First-principles data

Formula, Theory, Remark, ΔE of reaction with adsorbates at infinite separation [eV]
cyclo[C(CC)CCHCHCHCH]* → cyclo[C(CC)CCCHCHCH]* + H* on Ru(10-15), r2SCAN+rVV10//rev-vdW-DF2, not checked against measurements, 0.01
surface reaction CH2C(ads) + O(ads) → CHC(ads) + OH(ads) on Mo(110), RPBE//rev-vdW-DF2, not checked against measurements, 0.23